Calculations on the InAs₀.₆₂₅P₀.₃₇₅/In₀.₈₇₅Ga₀.₁₂₅As₀.₃₁₂₅P₀.₆₈₇₅ heterojunction, (110) orientation, at the in-plane lattice constant of InP with HSE06 + spin-orbit coupling yield an electron barrier from InAs₀.₆₂₅P₀.₃₇₅ into In₀.₈₇₅Ga₀.₁₂₅As₀.₃₁₂₅P₀.₆₈₇₅ of 0.100 eV, a hole barrier from InAs₀.₆₂₅P₀.₃₇₅ into In₀.₈₇₅Ga₀.₁₂₅As₀.₃₁₂₅P₀.₆₈₇₅ of 0.241 eV, a theoretical band gap Eg of InAs₀.₆₂₅P₀.₃₇₅ of 0.726 eV and a theoretical band gap Eg of In₀.₈₇₅Ga₀.₁₂₅As₀.₃₁₂₅P₀.₆₈₇₅ of 1.07 eV.
Calculations on BaTiO₃(100) [P4mm] on top of Au₂O₃(110) [Fdd2] with r2SCAN+rVV10 with HSE06 band edges yield a hole barrier from BaTiO₃ into Au₂O₃ of -1.49 eV and an electron barrier from Au₂O₃ into BaTiO₃ of -0.710 eV.
With HSE06 with r2SCAN's spin-orbit shift, we obtain for the WTeS/WTeSe vdW heterojunction a theoretical band gap Eg of WTeSe of 1.49 eV and a theoretical band gap Eg of WTeS of 1.65 eV.
Calculations on MoTe₂(0001) [P6₃/mmc] on top of InBr(010) [Cmcm], fit 2 with r2SCAN+rVV10 with HSE06 band edges yield a hole barrier from MoTe₂ into InBr of -0.635 eV and an electron barrier from InBr into MoTe₂ of -0.732 eV.
With r2SCAN meta-GGA, we obtain for chalcopyrite MgSnAs2 (I-42d) a heat of formation of -0.4 eV per atom.
With r2SCAN+rVV10, we obtain for P21/m HfS3(001) on Pn-3m Cu2O(110), fit 2 an interface separation energy of 0.730 J/m², a smallest cross-interface atomic separation of 2.12 Å and a dipole-induced potential shift at the interface of 0.144 eV.
Calculations on Sc₂O₃(100) [Ia-3] on top of AgTaF₆(001) [P4₂/mcm] with r2SCAN+rVV10 with HSE06 band edges yield a hole barrier from Sc₂O₃ into AgTaF₆ of 0.666 eV and an electron barrier from AgTaF₆ into Sc₂O₃ of 1.15 eV.
Calculations on an Al₃Ta/amorphous SiO₂ gate stack with r2SCAN with HSE06 band edges (remark: a learned potential made the glass; doubtful) yield a p-SBH of 5.34 eV.
With r2SCAN+rVV10 with HSE06 band edges, we obtain for ZrO₂(110) [Fm-3m] contacted by Cr(110) [Im-3m] (remark: this method failed a lab check: a barrier's change between two metals on one substrate) an n-SBH of 0.753 eV and a p-SBH of 4.24 eV.
Calculations on BaO(100) [Fm-3m] contacted by Pt(100) [Fm-3m] with r2SCAN+rVV10 with HSE06 band edges (remark: this method failed a lab check: a barrier's change between two metals on one substrate) yield an n-SBH of 0.873 eV and a p-SBH of 2.35 eV.
With HSE06 + spin-orbit coupling, we obtain for the In₀.₃₇₅Ga₀.₆₂₅As/In₀.₁₈₇₅Al₀.₁₈₇₅Ga₀.₆₂₅As heterojunction, (001) orientation, at the in-plane lattice constant of GaAs an electron barrier from In₀.₃₇₅Ga₀.₆₂₅As into In₀.₁₈₇₅Al₀.₁₈₇₅Ga₀.₆₂₅As of 0.339 eV, a hole barrier from In₀.₃₇₅Ga₀.₆₂₅As into In₀.₁₈₇₅Al₀.₁₈₇₅Ga₀.₆₂₅As of 0.174 eV, a theoretical band gap Eg of In₀.₃₇₅Ga₀.₆₂₅As of 0.823 eV and a theoretical band gap Eg of In₀.₁₈₇₅Al₀.₁₈₇₅Ga₀.₆₂₅As of 1.34 eV.
Calculations on P21/c La2SiO5(010) on F-43m BAs(110) with r2SCAN+rVV10 yield an interface separation energy of 0.740 J/m², a smallest cross-interface atomic separation of 1.43 Å and a dipole-induced potential shift at the interface of -1.40 eV.